DFT results

r2SCAN with hybrid band edges gives amorphous Ba0.9Hf0.1O1.1 on InAlAs2 (remark: a learned potential made the glass; this method failed its lab check) an electron barrier of 1.014 eV and a hole barrier of 1.727 eV.